Computed values

| crystal | symmetry | theory | remark | result |
|---|---|---|---|---|
| Ni2Mo5Se13 | P-6m2, no. 187 | r2SCAN meta-GGA | the magnetic order is undecided | net magnetic moment 0.1 μB/atom |
| RhVO4 | P2/c, no. 13 | HSE06 hybrid DFT | - | calculated band gap 1.1 eV |